DFT results

InBr [Cmcm, #63] was studied in GGA-PBE, where its bulk modulus equals 13 GPa.
rock-salt PbSe [Fm-3m, #225] was studied in GGA-PBEsol, where its bulk modulus equals 52 GPa. Experimentally, it has a bulk modulus of 48.5 GPa.
Ti3HfCN3 [R3m] was studied in PET-MAD-S 1.6 (machine-learned potential), where its bulk modulus equals 235 GPa.
MgPd [P4/mmm, #123] was studied in GGA-PBE, where its bulk modulus equals 92 GPa.